Calculated properties

formula & case & theory & remark & result \\
\hline
InGaZnO$_{4}$ in a low-density amorphous state at 5.53 g/cm³ & O atom (bonded to 1 In, 2 Ga and 1 Zn; 3.46 Å from the defect) at interstitial H (charge -1; as H on metal; nearest metals In at 1.7 Å, Ga at 2.9 Å, In at 2.9 Å, Ga at 3.4 Å and Ga at 3.5 Å) & r²SCAN & such values missed their lab check; a learned potential made the glass; usually not the lowest form at this charge; includes a lasting rearrangement of the glass & oxygen-17 quadrupolar coupling C_Q -2.25 MHz; electric field gradient asymmetry parameter 0.73 \\
amorphous In-Zn oxide (In:Zn = 1:5) & O atom (bonded to 4 Zn; 3.21 Å from the defect) (the lower in coupling of 2 such) at an O vacancy (charge 0; the missing O was bonded to 4 Zn; nearest metals Zn at 1.7 Å, Zn at 1.9 Å, Zn at 2.1 Å, Zn at 2.8 Å and Zn at 2.9 Å) & HSE06 on r²SCAN geometries & such values missed their lab check; a learned potential made the glass; it may ionize in a larger cell; the sign means little, as η is near 1 & oxygen-17 quadrupolar coupling C_Q 1.98 MHz \\
amorphous oxide with a metal composition of In:Ga:Zn = 2:1:3 & O atom (bonded to 1 In and 3 Zn at 1.88 to 2.31 Å), defect-free, quenched sample 1 & r²SCAN with semicore states & such values missed their lab check; a learned potential made the glass & oxygen-17 quadrupolar coupling C_Q -3.28 MHz \\
amorphous oxide with a metal composition of In:Ga:Zn = 1:1:2 & O atom (bonded to 2 In and 2 Zn at 2.01 to 2.12 Å), defect-free, quenched sample 6 & r²SCAN with semicore states & such values missed their lab check; a learned potential made the glass & oxygen-17 quadrupolar coupling C_Q 2.05 MHz \\
Ga$_{2}$O$_{3}$ (amorphous) & O atom (neighbours Ga at 1.84 Å (which has 4 O), Ga at 1.85 Å (4 O), Ga at 1.88 Å (4 O); 3.72 Å from the defect) at an O vacancy holding one H (charge +1; as H on metal; the missing O was bonded to 3 Ga; nearest metals Ga at 1.7 Å, Ga at 1.9 Å, Ga at 2.1 Å, Ga at 3.3 Å and Ga at 3.4 Å) & r²SCAN & such values missed their lab check; a learned potential made the glass & oxygen-17 quadrupolar coupling C_Q 6.36 MHz; electric field gradient asymmetry parameter 0.24 \\
amorphous oxide with a metal composition of In:Ga:Zn = 2:2:1 & O atom (bonded to 2 Ga and 1 Zn at 1.85 to 2.13 Å), defect-free, quenched sample 5 & LAK on r²SCAN geometries & such values missed their lab check; a learned potential made the glass & oxygen-17 quadrupolar coupling C_Q 5.10 MHz \\
amorphous oxide with a metal composition of In:Ga:Zn = 2:1:2 & O atom (bonded to 3 In; 3.08 Å from the defect) at an O vacancy holding one H (charge -1; as H on metal; the missing O was bonded to 3 In and 1 Ga; nearest metals Ga at 1.6 Å, In at 2.2 Å, In at 2.4 Å, In at 2.5 Å and Ga at 3.4 Å) & HSE06 on r²SCAN geometries & such values missed their lab check; a learned potential made the glass; it may ionize in a larger cell; metals trap two of the electrons, and in HSE06 such forms are almost never as stable as charge +1; includes a lasting rearrangement of the glass & oxygen-17 quadrupolar coupling C_Q 5.38 MHz \\
amorphous oxide with a metal composition of In:Ga:Zn = 1:1:4 & O atom (bonded to 1 In, 1 Ga and 2 Zn; 3.23 Å from the defect) at an O vacancy holding one H (charge +1; as H on metal; the missing O was bonded to 1 In and 3 Zn; nearest metals Zn at 1.9 Å, Zn at 1.9 Å, Zn at 1.9 Å, In at 2.4 Å and Zn at 3.4 Å) & r²SCAN & such values missed their lab check; a learned potential made the glass & oxygen-17 quadrupolar coupling C_Q 4.30 MHz; electric field gradient asymmetry parameter 0.29 \\
amorphous oxide with a metal composition of In:Ga:Zn = 1:2:1 & O atom (bonded to 2 In and 2 Ga; 2.61 Å from the defect) at an O vacancy holding one H (charge +1; as H on metal; the missing O was bonded to 3 In and 1 Ga; nearest metals In at 1.9 Å, In at 2.5 Å, In at 2.6 Å, Ga at 2.7 Å and Zn at 3.0 Å) & r²SCAN & such values missed their lab check; a learned potential made the glass; includes a lasting rearrangement of the glass & oxygen-17 quadrupolar coupling C_Q -1.15 MHz; electric field gradient asymmetry parameter 0.62 \\
amorphous In2O3 & O atom (bonded to 4 In at 2.10 to 2.53 Å), defect-free, quenched sample 1 & r²SCAN with semicore states & such values missed their lab check; a learned potential made the glass & oxygen-17 quadrupolar coupling C_Q 4.76 MHz \\
amorphous oxide with a metal composition of In:Ga:Zn = 3:1:1 & O atom (bonded to 4 In; 3.42 Å from the defect) at an O vacancy (charge +2; the missing O was bonded to 4 In; nearest metals In at 2.3 Å, In at 2.4 Å, In at 2.5 Å, In at 2.6 Å and In at 3.6 Å) & r²SCAN & such values missed their lab check; a learned potential made the glass & oxygen-17 quadrupolar coupling C_Q 2.87 MHz; electric field gradient asymmetry parameter 0.31 \\
amorphous Ga-Zn oxide (Ga:Zn = 1:1) & O atom (bonded to 1 Ga and 2 Zn; 3.59 Å from the defect) at interstitial H (charge +1; as a hydroxyl; nearest metals Ga at 2.3 Å, Zn at 2.3 Å, Ga at 2.4 Å, Ga at 2.6 Å and Zn at 2.8 Å) & r²SCAN & such values missed their lab check; a learned potential made the glass & oxygen-17 quadrupolar coupling C_Q 4.48 MHz; electric field gradient asymmetry parameter 0.36 \\